Calculated properties

Q: What does LDA on r²SCAN+rVV10 geometries give for an isolated Al2O3(100) slab of 6 cation layers built from the θ phase (C2/m) (indexed on a 11.8 × 2.9 × 5.6 Å cell, 2×1 cell, with 1 NH3 taken up on each face per 33 Å² cell) (remark: not checked against measurements; sensitive to the arrangement of H)?
A: The magnitude of the difference between its faces' vacuum levels is 0.00 eV.